Simulation summary

r²SCAN gives HfZr2NiPd3As4 [No. 6] an electrons per atom (filled shells, Hf 5d) of 2.9, a band centre from the Fermi level (filled shells, Hf 5d) of -3.21 eV, an electrons per atom (filled shells, Zr 4d) of 3.1, a band centre from the Fermi level (filled shells, Zr 4d) of -2.98 eV, an electrons per atom (filled shells, Ni 3d) of 8.9 and a band centre from the Fermi level (filled shells, Ni 3d) of -2.05 eV.

r²SCAN predicts that Hf6CoP2 (hafnium cobalt phosphide) [No. 189] has an electrons per atom (filled shells, Hf 5d) of 3.1, a band centre from the Fermi level (filled shells, Hf 5d) of -2.13 eV, an electrons per atom (filled shells, Co 3d) of 7.9, a band centre from the Fermi level (filled shells, Co 3d) of -2.17 eV, an electrons per atom (filled shells, P 3p) of 3.7 and a band centre from the Fermi level (filled shells, P 3p) of -4.16 eV.

r²SCAN predicts that V12PtGe3 (vanadium platinum germanide) [No. 47] has an electrons per atom (filled shells, V 3d) of 4.0, a band centre from the Fermi level (filled shells, V 3d) of -1.61 eV, an electrons per atom (filled shells, Pt 5d) of 8.7, a band centre from the Fermi level (filled shells, Pt 5d) of -5.00 eV, an electrons per atom (filled shells, Ge 4s) of 1.3 and a band centre from the Fermi level (filled shells, Ge 4s) of -9.71 eV.

r²SCAN+rVV10 predicts that C10H15Cl2N3Zn [No. 2] has an electrons per atom (filled shells, N 2p) of 3.7, a band centre from the valence band top (filled shells, N 2p) of -4.45 eV, an electrons per atom (filled shells, H 1s) of 0.7, a band centre from the valence band top (filled shells, H 1s) of -5.51 eV, an electrons per atom (filled shells, Zn 3d) of 10 and a band centre from the valence band top (filled shells, Zn 3d) of -4.62 eV.

r²SCAN predicts that Cu6TiMoSe8 (copper titanium molybdenum selenide) [No. 111] has an electrons per atom (filled shells, Se 4p) of 4.6 and a band centre from the Fermi level (filled shells, Se 4p) of -3.83 eV.

r²SCAN+rVV10 predicts that Zr2TeSe2 [No. 71] has an electrons per atom (filled shells, Zr 4d) of 3.0, a band centre from the Fermi level (filled shells, Zr 4d) of -3.38 eV, an electrons per atom (filled shells, Te 5s) of 1.7, a band centre from the Fermi level (filled shells, Te 5s) of -11.88 eV, an electrons per atom (filled shells, Te 5p) of 4.5 and a band centre from the Fermi level (filled shells, Te 5p) of -3.33 eV.

r²SCAN gives CoPd2Au intermetallic [No. 123] an electrons per atom (filled shells, Co 3d) of 7.6, a band centre from the Fermi level (filled shells, Co 3d) of -2.67 eV, an electrons per atom (filled shells, Pd 4d) of 9.4, a band centre from the Fermi level (filled shells, Pd 4d) of -2.80 eV, an electrons per atom (filled shells, Au 5d) of 9.7 and a band centre from the Fermi level (filled shells, Au 5d) of -4.31 eV.

r²SCAN+rVV10 gives C15 CsBi2 an electrons per atom (filled shells, Cs 5p) of 6.0, a band centre from the Fermi level (filled shells, Cs 5p) of -9.41 eV, an electrons per atom (filled shells, Bi 6s) of 1.9, a band centre from the Fermi level (filled shells, Bi 6s) of -10.58 eV, an electrons per atom (filled shells, Bi 6p) of 3.4 and a band centre from the Fermi level (filled shells, Bi 6p) of -2.10 eV.

r²SCAN+rVV10 gives C10H10CoF6O5 [P-1] an electrons per atom (filled shells, O 2p) of 4.8, a band centre from the valence band top (filled shells, O 2p) of -5.27 eV, an electrons per atom (filled shells, F 2p) of 5.0 and a band centre from the valence band top (filled shells, F 2p) of -7.16 eV.

r²SCAN gives Sc2TiIr3 intermetallic [No. 65] an electrons per atom (filled shells, Sc 3d) of 1.9, a band centre from the Fermi level (filled shells, Sc 3d) of -3.19 eV, an electrons per atom (filled shells, Ti 3d) of 2.8, a band centre from the Fermi level (filled shells, Ti 3d) of -3.32 eV, an electrons per atom (filled shells, Ir 5d) of 8.0 and a band centre from the Fermi level (filled shells, Ir 5d) of -3.42 eV.

r²SCAN+rVV10 gives NaTl3Pa2Te6 [C2/m] an electrons per atom (filled shells, Te 5s) of 1.7, a band centre from the valence band top (filled shells, Te 5s) of -10.81 eV, an electrons per atom (filled shells, Te 5p) of 4.4 and a band centre from the valence band top (filled shells, Te 5p) of -2.31 eV.

r²SCAN gives HoRh2Si2 (holmium rhodium silicide) [No. 139] an electrons per atom (filled shells, Ho 5d) of 2.1, a band centre from the Fermi level (filled shells, Ho 5d) of -3.04 eV, an electrons per atom (filled shells, Rh 4d) of 8.4, a band centre from the Fermi level (filled shells, Rh 4d) of -3.49 eV, an electrons per atom (filled shells, Si 3p) of 2.8 and a band centre from the Fermi level (filled shells, Si 3p) of -4.09 eV.

r²SCAN+U gives V4O5(PO4)2 [No. 1] an electrons per atom (filled shells, V 3d) of 3.0, a band centre from the valence band top (filled shells, V 3d) of -3.49 eV, an electrons per atom (filled shells, P 3p) of 1.0, a band centre from the valence band top (filled shells, P 3p) of -6.64 eV, an electrons per atom (filled shells, O 2p) of 4.9 and a band centre from the valence band top (filled shells, O 2p) of -4.13 eV.

r²SCAN gives Pd7InBi2Te2 (palladium indium bismuth telluride) [No. 139] an electrons per atom (filled shells, Te 5p) of 4.1 and a band centre from the Fermi level (filled shells, Te 5p) of -3.41 eV.

r²SCAN+U gives Np2O4F [C2/m] an electrons per atom (filled shells, Np 6d) of 1.4, a band centre from the Fermi level (filled shells, Np 6d) of -4.59 eV, an electrons per atom (filled shells, Np 5f) of 3.6, a band centre from the Fermi level (filled shells, Np 5f) of -1.74 eV, an electrons per atom (filled shells, O 2p) of 4.6 and a band centre from the Fermi level (filled shells, O 2p) of -3.42 eV.

r²SCAN+U gives MgNiCm2O6 [R-3] an electrons per atom (filled shells, Ni 3d) of 7.9, a band centre from the valence band top (filled shells, Ni 3d) of -4.17 eV, an electrons per atom (filled shells, Cm 6d) of 1.2, a band centre from the valence band top (filled shells, Cm 6d) of -3.11 eV, an electrons per atom (filled shells, Cm 5f) of 7.1 and a band centre from the valence band top (filled shells, Cm 5f) of -0.92 eV.

r²SCAN gives SrPdZn intermetallic [No. 187] an electrons per atom (filled shells, Pd 4d) of 9.7, a band centre from the Fermi level (filled shells, Pd 4d) of -2.95 eV, an electrons per atom (filled shells, Zn 3d) of 10 and a band centre from the Fermi level (filled shells, Zn 3d) of -7.45 eV.

r²SCAN gives KIrF5 (potassium iridium fluoride) [No. 15] an electrons per atom (filled shells, K 3p) of 6.0, a band centre from the valence band top (filled shells, K 3p) of -11.58 eV, an electrons per atom (filled shells, Ir 5d) of 6.4, a band centre from the valence band top (filled shells, Ir 5d) of -3.26 eV, an electrons per atom (filled shells, F 2p) of 5.6 and a band centre from the valence band top (filled shells, F 2p) of -4.52 eV.

r²SCAN predicts that Ta5GeSi2 [No. 140] has an electrons per atom (filled shells, Ta 5d) of 4.2, a band centre from the Fermi level (filled shells, Ta 5d) of -2.97 eV, an electrons per atom (filled shells, Ge 4s) of 1.3, a band centre from the Fermi level (filled shells, Ge 4s) of -10.22 eV, an electrons per atom (filled shells, Ge 4p) of 3.0 and a band centre from the Fermi level (filled shells, Ge 4p) of -4.29 eV.

r²SCAN+U predicts that Ba2FeV2O9 (barium iron vanadium oxide) [No. 11] has an electrons per atom (filled shells, O 2p) of 4.9 and a band centre from the valence band top (filled shells, O 2p) of -2.09 eV.

r²SCAN predicts that Ti2Ta4Si3C3 [C2/c] has an electrons per atom (filled shells, C 2p) of 3.3 and a band centre from the Fermi level (filled shells, C 2p) of -4.73 eV.

r²SCAN predicts that RaSrSi [Pnma] has an electrons per atom (filled shells, Si 3p) of 4.4 and a band centre from the valence band top (filled shells, Si 3p) of -0.92 eV.

r²SCAN gives BaMgAu2Ga2 intermetallic [No. 164] an electrons per atom (filled shells, Ba 5p) of 6.0, a band centre from the Fermi level (filled shells, Ba 5p) of -13.90 eV, an electrons per atom (filled shells, Au 5d) of 9.6, a band centre from the Fermi level (filled shells, Au 5d) of -5.08 eV, an electrons per atom (filled shells, Ga 4s) of 1.6 and a band centre from the Fermi level (filled shells, Ga 4s) of -6.30 eV.

r²SCAN+rVV10 gives RbKAs3 (rubidium potassium arsenide) [No. 69] an electrons per atom (filled shells, As 4p) of 3.7 and a band centre from the valence band top (filled shells, As 4p) of -3.01 eV.

r²SCAN gives IrInGa intermetallic [No. 189] an electrons per atom (filled shells, Ga 4s) of 1.1, a band centre from the Fermi level (filled shells, Ga 4s) of -6.81 eV, an electrons per atom (filled shells, Ga 4p) of 2.0 and a band centre from the Fermi level (filled shells, Ga 4p) of -4.21 eV.

r²SCAN gives NaBi2NbO6 (sodium bismuth niobium oxide) [No. 14] an electrons per atom (filled shells, Bi 6s) of 1.8, a band centre from the valence band top (filled shells, Bi 6s) of -8.08 eV, an electrons per atom (filled shells, Bi 6p) of 1.3, a band centre from the valence band top (filled shells, Bi 6p) of -3.83 eV, an electrons per atom (filled shells, Nb 4d) of 2.5 and a band centre from the valence band top (filled shells, Nb 4d) of -4.04 eV.

r²SCAN gives SnGe7 (tin germanide) [No. 215] an electrons per atom (filled shells, Ge 4p) of 2.7 and a band centre from the Fermi level (filled shells, Ge 4p) of -3.75 eV.

r²SCAN gives Ba2Zn6In intermetallic [No. 164] an electrons per atom (filled shells, Ba 5p) of 6.0, a band centre from the Fermi level (filled shells, Ba 5p) of -13.72 eV, an electrons per atom (filled shells, Zn 3d) of 10, a band centre from the Fermi level (filled shells, Zn 3d) of -7.40 eV, an electrons per atom (filled shells, In 5s) of 1.6 and a band centre from the Fermi level (filled shells, In 5s) of -5.26 eV.

r²SCAN predicts that MnRhPdPt intermetallic [No. 47] has an electrons per atom (filled shells, Mn 3d) of 5.5, a band centre from the Fermi level (filled shells, Mn 3d) of -2.88 eV, an electrons per atom (filled shells, Rh 4d) of 8.4, a band centre from the Fermi level (filled shells, Rh 4d) of -2.36 eV, an electrons per atom (filled shells, Pd 4d) of 9.2 and a band centre from the Fermi level (filled shells, Pd 4d) of -3.34 eV.

r²SCAN gives Y3Pt12Sn intermetallic [No. 123] an electrons per atom (filled shells, Sn 5p) of 2.4 and a band centre from the Fermi level (filled shells, Sn 5p) of -5.28 eV.

r²SCAN predicts that LaNi2Au3 intermetallic [No. 191] has an electrons per atom (filled shells, Au 5d) of 9.6 and a band centre from the Fermi level (filled shells, Au 5d) of -5.14 eV.

r²SCAN gives Sr2Ir3InSn4 intermetallic [No. 115] an electrons per atom (filled shells, Sn 5s) of 1.4, a band centre from the Fermi level (filled shells, Sn 5s) of -7.88 eV, an electrons per atom (filled shells, Sn 5p) of 2.9 and a band centre from the Fermi level (filled shells, Sn 5p) of -3.28 eV.